At the one-shot HSE06 on r²SCAN+rVV10 orbitals and geometries level, a substrate-free Hf₀.₅Zr₀.₅O₂ film 6 cation layers thick, cut parallel to the (1̄11) plane of the monoclinic P21/c crystal (Hf and Zr in alternate planes, bare, doped with 2 Nd for Hf and 1 O vacancy per 44 Å² cell, dopants in the middle layers) (remark: not checked against measurements) shows a Nd dopant solution energy vs. hexagonal Nd₂O₃ taken in and monoclinic HfO₂ expelled of 0.763 eV per Nd.